DFT results

Task: estimate the r2SCAN meta-GGA result for trigonal Fe2Ni [P-3m1].
Answer: avg. Bader vol. (Fe) 11.2 Å³ and avg. Bader vol. (Ni) 12.0 Å³

Q: What does r2SCAN meta-GGA give for rhombohedral Sr2BiIn3O8 [R3m]?
A: The avg. Bader vol. (Sr) is 18.2 Å³, the avg. Bader vol. (Bi) is 25.0 Å³, the avg. Bader vol. (In) is 12.2 Å³ and the avg. Bader vol. (O) is 15.7 Å³.

Task: estimate the r2SCAN+rVV10 result for monoclinic Tl4OIF [P2_1/m].
Answer: avg. Bader vol. (Tl) 31.8 Å³, avg. Bader vol. (O) 15.5 Å³, avg. Bader vol. (I) 44.8 Å³ and avg. Bader vol. (F) 15.8 Å³

Task: estimate the r2SCAN meta-GGA result for AgIn [P21/m].
Answer: avg. Bader vol. (Ag) 20.4 Å³ and avg. Bader vol. (In) 21.5 Å³

Task: estimate the r2SCAN+rVV10 result for monoclinic AgCuSbTe3 [P2_1/m].
Answer: avg. Bader vol. (Ag) 20.0 Å³, avg. Bader vol. (Cu) 14.5 Å³, avg. Bader vol. (Sb) 25.1 Å³ and avg. Bader vol. (Te) 33.5 Å³

Q: What does r2SCAN meta-GGA give for rhombohedral BaSnF4 (barium tin tetrafluoride) [R-3m]?
A: The avg. Bader vol. (Ba) is 23.7 Å³, the avg. Bader vol. (Sn) is 19.9 Å³ and the avg. Bader vol. (F) is 15.7 Å³.

Q: What does r2SCAN+U give for trigonal CdNiRhF6 [P-31c]?
A: The avg. Bader vol. (Cd) is 14.6 Å³, the avg. Bader vol. (Ni) is 8.7 Å³, the avg. Bader vol. (Rh) is 15.2 Å³ and the avg. Bader vol. (F) is 13.3 Å³.

Task: estimate the r2SCAN meta-GGA result for Ta4GeB3 [P63/mmc].
Answer: avg. Bader vol. (Ta) 12.9 Å³, avg. Bader vol. (Ge) 19.4 Å³ and avg. Bader vol. (B) 12.0 Å³